r²SCAN on HSE06 geometries predicts that a tantalum-on-hafnium substitution (Ta_Hf) in o-hafnium oxide [Pca21, #29] (charge -1, spin 1, about C1 symmetry, nucleus: Hf with 7 O at 2.05 to 2.23 Å, 3.42 Å from the atom with the most spin, mean of 2 alike) (remark: hardly checked against measurements for such a metal; the electron may be partly the host's own; the isotropic part lacks core polarization) has a ¹⁷⁷Hf isotropic hyperfine parameter a_iso of 7.26 MHz and a dipolar ¹⁷⁷Hf hyperfine coupling constant T (A∥ = a_iso + 2T) of -0.25 MHz.